Simulation summary

A nearest-neighbor Hf_Si–Sn_Si pair in low quartz (silica) was studied in DFT (r2SCAN), where its binding energy (positive if they attract) (Hf_Si(0) + Sn_Si(0) → Hf_Si–Sn_Si(0)) equals -0.22 eV.